Simulation summary

r²SCAN gives the 197Au Mössbauer spectrum of AuGd₂ (Pnma) a quadrupolar splitting for Au of -1.65 mm/s, a main component V_zz of the EFG tensor at Au of -15.0 ×10²¹ V/m² and a η_Q(Au) of 0.48.

HSE06+SOC gives holes in KCrO3Cl (P21/c) (remark: The holes are so heavy that they may hop rather than move in bands, which the calculation assumes) a peak thermoelectric power factor per relaxation time at 300 K of 9.1 ×10¹⁰ W/(m K² s), a peak thermoelectric power factor per relaxation time at 600 K of 8.3 ×10¹⁰ W/(m K² s) and a peak thermoelectric power factor per relaxation time at 900 K of 7.5 ×10¹⁰ W/(m K² s).